a free-standing (110) film of 8 cation layers cut from monoclinic (P21/c) HfO2, with 1 × (O replaced by 2 Cl) on each face per 38 Å² cell by LDA on r2SCAN+rVV10 geometries (remark: not checked against measurements) -> surface energy σ (mean of both faces, relative to the crystal and free HCl and H2O at 0 K) 0.76 J/m², excess energy over the bulk monoclinic (P21/c) polymorph and free HCl and H₂O molecules at 0 K 223.9 meV per cation, ΔE per O → 2 Cl exchange vs. the bare slab (HCl in, H₂O out, negative if favorable) -2.272 eV, absolute value of the vacuum-level discontinuity across the film 0.00 eV
substrate-free ZrO₂ film with a thickness of 6 cation layers, cut parallel to the (010) plane of the polar Pca21 crystal, polar axis [001], H₂O-covered surfaces (2 H₂O/27 Å² each) by LDA on r2SCAN+rVV10 geometries (remark: the same calculation in r2SCAN+rVV10 missed its lab check) -> surface energy σ (mean of both faces, relative to the crystal and free H2O at 0 K) -0.45 J/m², [E(slab + n H₂O) − E(bare slab) − n E(H₂O)]/n -1.994 eV
slab model of the antipolar orthorhombic Pbca Hf₀.₅Zr₀.₅O₂ (100) surface (free-standing, 4 cation layers), hkl relative to a 10.0 Å × 5.2 Å × 5.1 Å cell, alternating Hf and Zr cation planes, unpassivated by r2SCAN+rVV10 (remark: not checked against measurements) -> surface energy σ (mean of both faces) 2.23 J/m², ΔE_tot w.r.t. the bulk P21/c phase 942.3 meV per cation, total energy of the corresponding bulk phase relative to the bulk m-phase (P21/c) 21.6 meV per cation, absolute value of the vacuum-level discontinuity across the film 0.00 eV